Within r2SCAN+rVV10, K₂TaNbO₆ (potassium tantalum niobium oxide) in Imm2 (+1% equibiaxial strain in (010)) is found to have a calculated E_g of 2.63 eV. In the lab, unstrained KTa0.5Nb0.5O3 (alloy) shows a band gap of 3.6 eV.

BaLiSScSe₂ in Cmcm (+1% equibiaxial strain in (100)) was studied in GW (G₀W₀@r2SCAN), where its calculated lowest direct bandgap equals 2.892 eV.

Within DFT (PBEsol), AgZn2GaTe4 in I-42m is found to have an E_f of -0.31 eV/atom.

LiCaTeI in R3m was studied in PBEsol+D3(BJ), where its calculated lowest direct bandgap equals 2.954 eV.

Within DFT (r2SCAN), the Y-Cu-Sn compound Y₂Cu₂Sn in Cmmm is found to have a lowest zone-centre optic mode frequency (negative when imaginary) of 85.92 1/cm.

Within DFT (r2SCAN), Mg₄TaNbN₆ (magnesium tantalum niobium nitride) in C2 is found to have a harmonic mean of the directional hole effective masses of 0.525 m0 and a highest phonon frequency at q = 0 for the cell used in the calculation of 724.4 1/cm.

Na₂TlNbO₄ (sodium thallium niobium oxide) in I-42m (-2% equibiaxial strain in (001)) was studied in DFT-LDA, where its elastic strain energy equals 3.370 meV atom⁻¹ and its average of the two in-plane principal stresses (tension taken as positive) equals -1.677 GPa.

Within TASK, CsRbSb2F8 in C2 (remark: doubtful) is found to have a harmonic mean of the directional hole effective masses of 7.401 m0.

Within DFT (r2SCAN), the Ni-Au-Al compound NiAu₃Al₈ in Pm-3m is found to have a volumetric mass density of 6.921 g/cm3, a mean nearest-neighbour distance of 2.478 angstrom, a lattice parameter along the a axis of 5.922 angstrom and an average of the 8 shortest interatomic distances from the Au site of 2.610 angstrom.

Cs₃K₂AgSb₂ (cesium potassium silver antimonide) in R-3m was studied in OFR2 (remark: doubtful), where its harmonic mean of the directional hole effective masses equals 1.236 m0.

Within PET-OMAD-S+D3(BJ) (machine-learned potential), KRbNa₂S₂ (potassium rubidium sodium sulfide) in P4mm is found to have a cell volume per atom of 24.7 Å³/atom.

Pb₂S₃SeSn₂ in R-3m (under uniaxial strain of -4.5% in the [0001] direction) was studied in DFT (r2SCAN), where its cell volume per atom equals 25.9 Å³/atom.

Within DFT (PBEsol), the Au-Ag-Zn compound Au₂AgZn in P4/mmm (under 8 GPa) is found to have a lowest zone-centre optic mode frequency (negative when imaginary) of 73.11 1/cm.

ordered InP₀.₄As₀.₆ in I-4m2 was studied in DFT (PBEsol) (remark: without LO-TO splitting), where its maximum zone-center phonon frequency (no LO-TO splitting) equals 308 1/cm.

NiAg2 in I4/mmm was studied in HSEsol (remark: without LO-TO splitting), where its maximum zone-center phonon frequency (no LO-TO splitting) equals 213 1/cm.

Within DFT (PBEsol), CaAg₂Se₂ (calcium silver selenide) in P-3m1 is found to have a B_0 of 61 GPa.

ScTe in P63/mmc was studied in DFT (r2SCAN), where its density of states within about 0.2 eV of the Fermi energy equals 0.596 states/eV per atom.

Within DFT (r2SCAN), the Mg-La-Zn compound Mg₂LaZn₂ in I4/mmm (-3% equibiaxial strain in (110)) is found to have a density of states within about 0.2 eV of the Fermi energy of 0.798 states/eV per atom and an average of the two in-plane principal stresses (tension taken as positive) of -3.172 GPa.

Within HSE06+D3(BJ), Ga₂In₂Se₃Te in R3m is found to have a cell volume per atom of 27.0 Å³/atom.

Within DFT (PBEsol), NbIrSi (niobium iridium silicide) in F-43m (remark: doubtful) is found to have a total (electronic + ionic) dielectric constant of 29.6.

the Sr-Ni-Zn-Al compound SrNiZnAl₂ in I4mm was studied in PET-OMat-S (machine-learned potential), where its lowest zone-centre optic mode frequency (negative when imaginary) equals 116.8 1/cm.

AtBr₃ in Cmc2₁ was studied in rVV10, where its calculated E_g equals 0.59 eV.

Within DFT (PBEsol), CaHgCl2 in R-3m (remark: without LO-TO splitting) is found to have a maximum zone-center phonon frequency (no LO-TO splitting) of 268 1/cm.

the Ce-Pt-In compound CePtIn₃ in I4mm was studied in DFT (PBEsol), where its net magnetization equals 0.13 μ_B/atom.

Within DFT (PBEsol), LiInC (lithium indium carbide) in F-43m is found to have a polycrystalline Poisson's ratio ν (Hill average) of 0.188, a longitudinal sound velocity v_l (polycrystalline) of 5.976 km/s, a polycrystalline shear wave velocity of 3.704 km/s and a θ_D from the mean sound velocity of 519.7 K.

BaCrO₆SrTa in F-43m (under 6 GPa) was studied in DFT (PBEsol) (remark: not the ground state; without LO-TO splitting), where its maximum zone-center phonon frequency (no LO-TO splitting) equals 845 1/cm.

K₂AgIrCl₆ (potassium silver iridium chloride) in P-3m1 was studied in SOGGA11, where its cell volume per atom equals 33.7 Å³/atom.

Within DFT (r2SCAN), the Mg-Ru-Ir-Sn compound MgRuIrSn in F-43m is found to have a calculated E_g of 0.00 eV.

Within r2SCAN+D3(BJ)-ATM, ZnCd3Te4 in P3m1 is found to have a harmonic mean of the directional hole effective masses of 0.257 m0.

Within rev-vdW-DF2, Ga₂InSSeTe in Cm (remark: doubtful: it includes the strain energy of another functional's geometry) is found to have an InGa₂Te₂Se–InGa₂S₂Se mixing energy (Cm endmembers as reference) of 11.31 meV atom⁻¹.

C₂PTi₃ in P6₃/mmc was studied in DFT (r2SCAN), where its ρ_ph(300 K) in the ab plane equals 19.75 μΩ cm, its phonon contribution to the c-axis resistivity at room temperature equals 36.98 μΩ cm, its electron-phonon coupling constant λ equals 0.379 and its electron mean free path at room temperature equals 6.217 nm.

CaI₆RbSb in P312 was studied in r2SCAN+D4 (remark: doubtful), where its harmonic mean of the directional hole effective masses equals 4.572 m0.